Calculated properties

compound  symmetry  system  method  result
Y2Sc2CSb2  I4/mmm  Bi substituting for Sb, 1 in 10  HSE  electronic DOS in a window of about ±0.4 eV centered on the Fermi energy 0.618 states/eV per atom
CsAuSe3  C2/c  (010) face, slab thickness = 13.1 Å  r2SCAN+rVV10  computed direct gap E_g,dir 1.635 eV
KNaPdSe2  Cmc2_1  -  GGA-PBEsol  V/N 25 Å³ per atom
MnCoNi2  I4/mmm  -  r²SCAN  magnetization M 1.6 Bohr magnetons per atom